First-principles data

Within DFT (r2SCAN), the (110) surface of RbAlS2 [Ama2] (5.2 Å film) is found to have a calculated band gap of 3.19 eV.